HSE06 run on 4H-silicon carbide, interstitial iridium atom, 4H polytype, charge 0, spin 1/2, about C1 symmetry, nucleus: C with 4 Si at 1.88 to 1.90 Å, 3.01 Å from the atom with the most spin finished: ¹³C hyperfine A-tensor eigenvalue closest to zero = 19.9 MHz, principal ¹³C hyperfine coupling constant of intermediate magnitude = 20.0 MHz, ¹³C hyperfine tensor eigenvalue with the largest absolute value = 27.8 MHz, core-polarization correction to the ¹³C Fermi-contact hyperfine coupling = -2.21 MHz